r2SCAN+rVV10 run on RbTaTe3 (space group P63/mmc, #194) finished: quadrupole coupling size (Ta) = 1127 MHz, highest NQR line (Ta) = 242 MHz, field gradient Vzz (Te) = 13.2 ×10²¹ V/m², field gradient's asymmetry (Te) = 1
r2SCAN run on SrMgAg2Ge (space group Imm2) finished: formation energy = -0.32 eV per atom